[the study of doping limits (r²SCAN, against HSE06's band edges)] PdNa2S2 in No. 36: p-type pinning energy relative to the VBM = -0.60 eV, n-type pinning energy below the CBM = -0.12 eV
[the study of doping limits (r²SCAN, against HSE06's band edges)] Zn2SrP2 in No. 164: p-type pinning energy relative to the VBM = -0.65 eV, n-type pinning energy below the CBM = -0.01 eV